Calculated properties

compound  theory  frontier d-band width W [eV]  t_max (frontier d bands) [eV]  spread in frontier d-orbital energies εd [eV]
double perovskite Ba₂CoWO₆  GGA-PBEsol  1.88  0.129  0.93